1. Mo3N2 (space group R-3m, rhombohedral), oxygen atom occupying a nitrogen lattice site (O_N), site fraction 1/14: LDA (remark: doubtful: it includes the strain energy of another functional's geometry) substitution energy E_sub -0.58 eV
2. Ti2Se3(10-11) surface (space group R-3c, rhombohedral), 7.8-Å-thick slab: optPBE-vdW (remark: doubtful: it includes the strain energy of another functional's geometry) specific surface energy 0.97 J m⁻²
3. Cd4LaLi (space group Pmma, orthorhombic): PET-OMAD-S (machine-learned potential) ΔEf -0.20 eV atom⁻¹
4. Rb2Ni3S4(110) surface (space group Fmmm, orthorhombic), 10.0-Å-thick slab: WC work function φ 3.58 eV
5. Ti4ZnN2 (space group Cmcm, orthorhombic), neutral titanium antisite on the zinc site (Ti_Zn), periodic cell with 42 atoms: r2SCAN DOS within ~0.4 eV of EF 0.482 states/eV per atom
6. PtAuAg2 (space group R-3m, rhombohedral): EAM (force field) (remark: without LO-TO splitting) highest optical phonon frequency at Γ 167 cm^-1
7. Zr3Pd2Zn (space group P4mm, tetragonal), neutral missing zinc atom (v_Zn), periodic cell with 24 atoms: r2SCAN-L DOS within ~0.4 eV of EF 0.852 states/eV per atom
8. BaSb3 (space group C2/m), Ge substituting for Sb (3-fold site), 1 in 24: r2SCAN DOS within ~0.4 eV of EF 0.150 states/eV per atom
9. indium disilicate (space group Fd-3m, cubic), gallium atom occupying a silicon lattice site (Ga_Si), site fraction 1/8: HSE06 calculated largest eigenvalue gap in the neighborhood of the Fermi level 3.120 eV, calculated E_LUMO − E_HOMO 0.000 eV, total spin magnetic moment of the cell 1 μB, maximum spin magnetic moment on a single atom 0.191 μB
10. Ag3In (space group Pmmn, orthorhombic): PET-MAD-S 1.6 (machine-learned potential) ΔEf -0.05 eV atom⁻¹
11. PtPd6Au2(100) surface (space group C2/m, monoclinic), 16.7-Å-thick slab: r2SCAN+SOC calculated energy gap 0.00 eV
12. Ir2O2F3, (001) film, around 11 Å in thickness, indices relative to the ordered structure's axes: LDA work function φ 6.45 eV
13. In2Ga6N7As (space group P3m1, trigonal), neutral missing nitrogen atom (v_N) (site 4 of 7), 48-atom cell, μi = μi(pure element): PBEsol formation energy E_f 2.86 eV
14. AgCu2(0001) surface (space group P3_112, trigonal), 13.0-Å-thick slab: HSE06 (remark: doubtful) work function φ 4.50 eV
15. TlCdInBr6 (space group P312, trigonal): r2SCAN calculated energy gap 2.75 eV
16. SbP (space group P-1): rVV10 DOS within ~0.4 eV of EF 0.226 states/eV per atom
17. Ir2CuNi (space group Pmm2, orthorhombic): LDA DOS within ~0.4 eV of EF 1.162 states/eV per atom
18. InB4P5 (space group Imm2, orthorhombic), cadmium atom occupying an indium lattice site (Cd_In), site fraction 1/5: OFR2 DOS within ~0.4 eV of EF 0.090 states/eV per atom
19. K2PdHg2Cl8 (space group C2/m, monoclinic): MACE-MPA-0 (machine-learned potential) ΔEf -1.14 eV atom⁻¹
20. CeGa2 (space group P6/mmm): LDA calculated energy gap 0.00 eV; vs expt.: band gap 0 eV (AlB2 type, a metal, no gap)
21. Ti5V3C4 (space group Cm, monoclinic), neutral missing carbon atom (Va_C) (site 3 of 4), periodic cell with 36 atoms: PBEsol DOS within ~0.4 eV of EF 0.771 states/eV per atom
22. CsRbAuP (space group Ama2): PBEsol orientationally averaged effective hole mass (harmonic average) 1.517 m_e, Voigt–Reuss–Hill shear modulus 7.05 GPa, isotropic Young's modulus in the Voigt–Reuss–Hill (VRH) scheme 18.94 GPa, Poisson's ratio (Voigt–Reuss–Hill average) 0.344, longitudinal wave velocity of the polycrystalline aggregate 2.262 km s⁻¹, speed of sound (shear waves, polycrystal) 1.103 km s⁻¹
23. WGa2SbO8 (space group Cmmm, orthorhombic): r2SCAN mass density 7.319 g/cm^3
24. Mn5NiS8 (space group I-4m2, tetragonal), cobalt atom occupying a manganese lattice site (Co_Mn) (6-fold site), site fraction 1/10: PBEsol substitution energy E_sub 0.35 eV